First-principles data

1. [Ir(C3H4N2)(OH)(H2O)4]²⁺ in aqueous solution, octahedral, singlet, ligand bound by 1 ring N, protonated at ring N; ligand, in any protonation state: imidazole: B3LYP-D4/C-PCM with no outer waters bond length from Ir to the ligand's ring N 2.011 Å, bond length from Ir to hydroxide 1.998 Å, shortest bond length from Ir to water 2.069 Å, longest bond length from Ir to water 2.134 Å